DFT results

[rigid-ion Morse (force field)] Ca3Al2O6 (space group I4/mmm, tetragonal): C44 = 64.21 GPa, Voigt-Reuss-Hill Poisson ratio ν_VRH = 0.362
[PET-OMat-S+D3(BJ) (machine-learned potential)] SrCa2N2 (space group P-3m1, trigonal): C44 = 50.92 GPa, Voigt-Reuss-Hill Poisson ratio ν_VRH = 0.293, isotropic aggregate V_P = 5.616 km/s, transverse sound velocity v_t of the polycrystalline aggregate = 3.038 km/s, θ_D from the mean sound velocity = 383.4 K
[PET-OMAD-S (machine-learned potential)] AgCu2Zn4 (space group I4/mmm, tetragonal): C44 = 18.52 GPa, Voigt-Reuss-Hill Poisson ratio ν_VRH = 0.382
[hybrid DFT (HSE06)] PtAlSn (space group F-43m, cubic): C44 = 42.81 GPa, Voigt-Reuss-Hill Poisson ratio ν_VRH = 0.366, isotropic aggregate V_P = 4.364 km/s, transverse sound velocity v_t of the polycrystalline aggregate = 2.003 km/s, θ_D from the mean sound velocity = 250.0 K
[DFT-LDA] NbPt3 (space group Pm-3m): C44 = 107.1 GPa, Voigt-Reuss-Hill Poisson ratio ν_VRH = 0.352, isotropic aggregate V_P = 4.742 km/s, transverse sound velocity v_t of the polycrystalline aggregate = 2.266 km/s, θ_D from the mean sound velocity = 307.1 K
[PET-MAD-S 1.6 (machine-learned potential)] Ti2ZnSn (space group P4/mmm): C44 = 81.07 GPa, Voigt-Reuss-Hill Poisson ratio ν_VRH = 0.274, isotropic aggregate V_P = 5.240 km/s, transverse sound velocity v_t of the polycrystalline aggregate = 2.923 km/s, θ_D from the mean sound velocity = 375.8 K
[PET-MAD-S 1.6 (machine-learned potential)] Sn5Ge2Si3 (space group R3m, rhombohedral): C44 = 23.26 GPa, Voigt-Reuss-Hill Poisson ratio ν_VRH = 0.294, empirical Vickers hardness estimate = 3.736 GPa, isotropic aggregate V_P = 4.167 km/s, transverse sound velocity v_t of the polycrystalline aggregate = 2.251 km/s, θ_D from the mean sound velocity = 246.4 K
[DFT (r2SCAN)] KAuICl (space group R3m, rhombohedral): C44 = -0.41 GPa
[SevenNet-l3i5 (machine-learned potential)] Ti3NbMoGe3 (space group P4mm, tetragonal) (remark: doubtful: it relaxed to a cell whose proportions differ from the given one's by over 8%): C44 = 48.25 GPa, Voigt-Reuss-Hill Poisson ratio ν_VRH = 0.385, isotropic aggregate V_P = 4.487 km/s, transverse sound velocity v_t of the polycrystalline aggregate = 1.944 km/s, θ_D from the mean sound velocity = 257.7 K
[PET-OMAD-S (machine-learned potential)] ScCu2Ga (space group P4/mmm): C44 = 33.46 GPa, Voigt-Reuss-Hill Poisson ratio ν_VRH = 0.376, isotropic aggregate V_P = 4.389 km/s, transverse sound velocity v_t of the polycrystalline aggregate = 1.955 km/s, θ_D from the mean sound velocity = 266.8 K
[DFT (r2SCAN)] CaCuAs (space group P6_3/mmc, hexagonal): C44 = 38.82 GPa, Voigt-Reuss-Hill Poisson ratio ν_VRH = 0.218, isotropic aggregate V_P = 5.228 km/s, transverse sound velocity v_t of the polycrystalline aggregate = 3.139 km/s, θ_D from the mean sound velocity = 381.4 K
[SevenNet-l3i5 (machine-learned potential)] LaScIn2O6 (space group R-3): C44 = 39.12 GPa, Voigt-Reuss-Hill Poisson ratio ν_VRH = 0.306, isotropic aggregate V_P = 5.760 km/s, transverse sound velocity v_t of the polycrystalline aggregate = 3.044 km/s, θ_D from the mean sound velocity = 406.5 K
[PET-OMAD-S (machine-learned potential)] K3As (space group P6_3/mmc, hexagonal): C44 = 5.09 GPa, Voigt-Reuss-Hill Poisson ratio ν_VRH = 0.289, isotropic aggregate V_P = 3.179 km/s, transverse sound velocity v_t of the polycrystalline aggregate = 1.730 km/s, θ_D from the mean sound velocity = 173.3 K
[PET-OMat-S (machine-learned potential)] Pd5ZnAs (space group P4/mmm, tetragonal): C44 = 64.30 GPa, Voigt-Reuss-Hill Poisson ratio ν_VRH = 0.341, isotropic aggregate V_P = 4.602 km/s, transverse sound velocity v_t of the polycrystalline aggregate = 2.264 km/s, θ_D from the mean sound velocity = 301.6 K
[SevenNet-0 (machine-learned potential)] Pt3In2Te2 (space group R-3m, rhombohedral): C44 = 14.60 GPa, Voigt-Reuss-Hill Poisson ratio ν_VRH = 0.402, isotropic aggregate V_P = 2.696 km/s, transverse sound velocity v_t of the polycrystalline aggregate = 1.093 km/s, θ_D from the mean sound velocity = 130.1 K
[PET-OMAD-S (machine-learned potential)] HgSbAs (space group P3m1, trigonal): C44 = 16.39 GPa, Voigt-Reuss-Hill Poisson ratio ν_VRH = 0.345, isotropic aggregate V_P = 2.449 km/s, transverse sound velocity v_t of the polycrystalline aggregate = 1.191 km/s, θ_D from the mean sound velocity = 136.2 K
[PET-OMat-S (machine-learned potential)] RbNa5P2 (space group P3m1, trigonal): C44 = 8.99 GPa, Voigt-Reuss-Hill Poisson ratio ν_VRH = 0.230, isotropic aggregate V_P = 3.868 km/s, transverse sound velocity v_t of the polycrystalline aggregate = 2.292 km/s, θ_D from the mean sound velocity = 249.6 K
[MACE-MPA-0 (machine-learned potential)] ZnLaSn (space group P4/nmm, tetragonal): C44 = 13.49 GPa, Voigt-Reuss-Hill Poisson ratio ν_VRH = 0.329, isotropic aggregate V_P = 3.488 km/s, transverse sound velocity v_t of the polycrystalline aggregate = 1.763 km/s, θ_D from the mean sound velocity = 197.8 K
[rigid-ion Morse (force field)] Ca2SrO3 (space group P-3m1, trigonal): C44 = 76.59 GPa, Voigt-Reuss-Hill Poisson ratio ν_VRH = 0.269, isotropic aggregate V_P = 6.605 km/s, transverse sound velocity v_t of the polycrystalline aggregate = 3.714 km/s, θ_D from the mean sound velocity = 502.9 K
[MACE-MPA-0 (machine-learned potential)] Na2CdSnSe4 (space group I-4, tetragonal): C44 = 11.38 GPa, Voigt-Reuss-Hill Poisson ratio ν_VRH = 0.373, isotropic aggregate V_P = 3.063 km/s, transverse sound velocity v_t of the polycrystalline aggregate = 1.380 km/s, θ_D from the mean sound velocity = 146.5 K
[PET-OMAD-S (machine-learned potential)] Zn4SSe2Te (space group I-42m, tetragonal): C44 = 38.88 GPa, Voigt-Reuss-Hill Poisson ratio ν_VRH = 0.305, isotropic aggregate V_P = 4.302 km/s, transverse sound velocity v_t of the polycrystalline aggregate = 2.278 km/s, θ_D from the mean sound velocity = 267.3 K
[MACE-MPA-0 (machine-learned potential)] YRh2NiB (space group P4/mmm): C44 = 43.39 GPa, Voigt-Reuss-Hill Poisson ratio ν_VRH = 0.334, isotropic aggregate V_P = 5.321 km/s, transverse sound velocity v_t of the polycrystalline aggregate = 2.657 km/s, θ_D from the mean sound velocity = 365.4 K
[DFT (PBEsol)] Li2MgZnBi2 (space group P-4m2, tetragonal): C44 = 23.56 GPa, Voigt-Reuss-Hill Poisson ratio ν_VRH = 0.261, isotropic aggregate V_P = 3.276 km/s, transverse sound velocity v_t of the polycrystalline aggregate = 1.863 km/s, θ_D from the mean sound velocity = 212.9 K
[SevenNet-l3i5 (machine-learned potential)] ScGa3N3As (space group P3m1, trigonal): C44 = 26.41 GPa, Voigt-Reuss-Hill Poisson ratio ν_VRH = 0.366, isotropic aggregate V_P = 5.214 km/s, transverse sound velocity v_t of the polycrystalline aggregate = 2.400 km/s, θ_D from the mean sound velocity = 328.3 K
[PET-OMat-S (machine-learned potential)] Co2NbSi3 (space group P-4m2): C44 = 27.38 GPa, Voigt-Reuss-Hill Poisson ratio ν_VRH = 0.366, isotropic aggregate V_P = 6.333 km/s, transverse sound velocity v_t of the polycrystalline aggregate = 2.908 km/s, θ_D from the mean sound velocity = 403.9 K
[PET-OMAD-S (machine-learned potential)] In2GaN3 (space group P-3m1, trigonal): C44 = 96.34 GPa, Voigt-Reuss-Hill Poisson ratio ν_VRH = 0.286, isotropic aggregate V_P = 6.073 km/s, transverse sound velocity v_t of the polycrystalline aggregate = 3.326 km/s, θ_D from the mean sound velocity = 488.6 K
[SevenNet-0 (machine-learned potential)] AgCuAl (space group P-6m2, hexagonal): C44 = 14.38 GPa, Voigt-Reuss-Hill Poisson ratio ν_VRH = 0.405, isotropic aggregate V_P = 4.412 km/s, transverse sound velocity v_t of the polycrystalline aggregate = 1.764 km/s, θ_D from the mean sound velocity = 240.4 K
[PET-OMAD-S (machine-learned potential)] Mg2Y3Zn (space group P-3m1): C44 = 20.43 GPa, Voigt-Reuss-Hill Poisson ratio ν_VRH = 0.280, isotropic aggregate V_P = 4.274 km/s, transverse sound velocity v_t of the polycrystalline aggregate = 2.361 km/s, θ_D from the mean sound velocity = 268.6 K
[PET-OMAD-S (machine-learned potential)] TiNiSi2 (space group P4/nmm, tetragonal): C44 = 115.2 GPa, Voigt-Reuss-Hill Poisson ratio ν_VRH = 0.232, isotropic aggregate V_P = 7.075 km/s, transverse sound velocity v_t of the polycrystalline aggregate = 4.181 km/s, θ_D from the mean sound velocity = 586.0 K
[SevenNet-0 (machine-learned potential)] Hf2Nb2CN3 (space group P4/mmm): C44 = 58.86 GPa, Voigt-Reuss-Hill Poisson ratio ν_VRH = 0.341, isotropic aggregate V_P = 6.229 km/s, transverse sound velocity v_t of the polycrystalline aggregate = 3.060 km/s, θ_D from the mean sound velocity = 453.4 K
[DFT (PBEsol)] Pb6SiO8 (space group F-43m, cubic): C44 = 26.98 GPa, Voigt-Reuss-Hill Poisson ratio ν_VRH = 0.252, isotropic aggregate V_P = 2.859 km/s, transverse sound velocity v_t of the polycrystalline aggregate = 1.646 km/s, θ_D from the mean sound velocity = 201.3 K
[MACE-MPA-0 (machine-learned potential)] GaAl5N5P (space group P3m1, trigonal): C44 = 71.78 GPa, Voigt-Reuss-Hill Poisson ratio ν_VRH = 0.280, empirical Vickers hardness estimate = 11.67 GPa, isotropic aggregate V_P = 8.468 km/s, transverse sound velocity v_t of the polycrystalline aggregate = 4.680 km/s, θ_D from the mean sound velocity = 678.3 K